When La3Mg2Pd4 (C2/m) is calculated with r²SCAN, the interband ε2 (0.5 eV) is 79, the interband ε2 (0.75 eV) is 53, the interband ε2 (1 eV) is 36, the interband ε2 (1.25 eV) is 29, the interband ε2 (1.5 eV) is 20 and the interband ε2 (2 eV) is 12.

We ran r²SCAN on BaAu2Si2 (P4/nmm) and found that its interband ε2 (0.5 eV) is 59, its interband ε2 (0.75 eV) is 28, its interband ε2 (1 eV) is 20, its interband ε2 (1.25 eV) is 18, its interband ε2 (1.5 eV) is 17 and its interband ε2 (2 eV) is 13.